Computed values

HSE06 ΔSCF on r2SCAN+rVV10 geometries run on amino-functionalized (001) facet of monoclinic-phase HfO₂, carrying 3.8 NH₂ bridges and 3.8 OH bridges per nm², surface Hf atom (bonded to 5 O and N, and to O of the adsorbate; 1.2 Å below the adsorbate-free surface's top heavy atom) beside intact adsorbed MeOH, coverage = 0.95/nm2 (remark: its lab check passed, but had no case like this; the surface is metastable, as it has a lower form; less sure for a transition metal in a compound) finished: core-level Hf 4f7/2 binding-energy shift (relative to the substrate's own line) = -0.14 eV